Computed values

We ran r2SCAN+rVV10 on Mo4Se5Te3 (P3m1) and found that its formation energy from the elements is -0.6 eV/atom.

When Pb3CdSSe3 (R3m) is calculated with SevenNet-l3i5 (machine-learned potential), the formation energy from the elements is -0.5 eV/atom.

We ran PET-OMat-S (machine-learned potential) on HfZrSi (Ima2) and found that its formation energy from the elements is -0.8 eV/atom.

When NiRhCo8 (P4/m) is calculated with hybrid DFT (HSE06), the formation energy from the elements is -0.2 eV/atom.